Simulation summary

crystal, system, method, remark, result
Be/Ti co-substituted wurtzite GaN with cation-site fractions of 12.5% Be and 12.5% Ti, "zero stress, single Ga₃₆Be₆Ti₆N₄₈ SQS, lowest-energy unconstrained switching path found, 48 f.u. reversed", HSE06 on r²SCAN+rVV10 geometries, not checked against measurements, polarization switching barrier 83.2 meV per formula unit
wurtzite ZnO with Cd on 25% of the cation sites, "(0001) film at +1% biaxial strain, one quasi-random Zn36Cd12O48 cell, lowest unconstrained path found for polarization reversal in 48 formula units", r²SCAN+rVV10, not checked against measurements, polarization switching barrier 54.0 meV per formula unit
"vacancy-compensated La-doped Pca2₁ Hf₀.₂₅Zr₀.₇₅O₂, La on 6.25% of cation sites and vacancies on 1.56% of O sites", "zero stress, single Zr₂₃Hf₇La₂O₆₃ SQS, homogeneous polarization switching via the tetragonal phase", r2SCAN meta-GGA, not checked against measurements, "polarization switching barrier 51.7 meV per formula unit; energy of the switched state referenced to the as-built state, dopants staying on the same sites 40.5 meV per formula unit; half the switched polarization along c 45.1 μC/cm²"
Be/Ge co-substituted wurtzite GaN with cation-site fractions of 25% Be and 25% Ge, "zero stress, single Ga₂₄Be₁₂Ge₁₂N₄₈ SQS, lowest-energy unconstrained switching path found, 48 f.u. reversed", DFT-LDA, not checked against measurements, polarization switching barrier 104.3 meV per formula unit
polar orthorhombic (Pca21) ZrO2 with uncompensated vacancies on 1.56% of the O sites, "(111) film at +2% biaxial strain, Zr32O63 cell, uniform polarization reversal with oxygen crossing the cation planes, through Pbcm", DFT (PBEsol), not checked against measurements, "polarization switching barrier 145.6 meV per formula unit; energy of the switched state referenced to the as-built state, dopants staying on the same sites -0.1 meV per formula unit; half the switched polarization along c 69.3 μC/cm²"
ZrO₂ (Pca2₁) doped with Ti at 12.5% of the cation sublattice, "(001) film, εxx = εyy = 0%, single SQS cell (Zr₂₈Ti₄O₆₄), lowest unconstrained switching pathway found, 32 f.u. switched", r²SCAN+rVV10, not checked against measurements, polarization switching barrier 16.8 meV per formula unit
wurtzite AlN with Zn on 16.7% of the cation sites and Ti on 16.7% of the cation sites, "(0001) film at 0% biaxial strain, one quasi-random Al32Zn8Ti8N48 cell, uniform polarization reversal through the layered hexagonal structure", DFT (PBEsol), not checked against measurements, "polarization switching barrier 293.6 meV per formula unit; energy of the switched state referenced to the as-built state, dopants staying on the same sites -2.3 meV per formula unit; half the switched polarization along c 128.0 μC/cm²"
wurtzite-type AlN containing Hf at 6.25% of cation sites and charge-balancing cation vacancies at 2.08% of cation sites, "(0001) film, +1% biaxial strain, Al₄₄Hf₃N₄₈ SQS cell, homogeneous polarization switching via the h-BN-like structure", DFT-LDA, not checked against measurements, "polarization switching barrier 255.2 meV per formula unit; energy of the switched state referenced to the as-built state, dopants staying on the same sites 2.0 meV per formula unit; half the switched polarization along c 123.8 μC/cm²"